Calculations on a C atom (in C5H10O2; bonded to 3 H and C; one of 3 alike) of reacted tBuCOOH (turned into C6H13O2 (with CH3 from the slab, on Si)) on non-crystalline SiO₂ carrying 4.1 Si-CH₃ terminations per nm² of surface (adsorption density 0.69 nm⁻²) with HSE06 ΔSCF on r2SCAN+rVV10 geometries (remark: its lab check passed, but had no case like this; one small patch, and a learned potential made the glass; other products may be lower) yield an E_B(C 1s) (adsorbate-free surface E_vac = 0, calibrated to one experimental line) of 289.47 eV.